First-principles data

- ordered In0.5Al0.5P (P-4m2, No. 115), In-site Ti: DFT-r2SCAN QTAIM charge of the Ti atom with the defect in the +1 charge state 1.65 e, QTAIM charge of the Ti atom with the defect in the 0 charge state 1.53 e, QTAIM charge of the Ti atom with the defect in the -1 charge state 1.34 e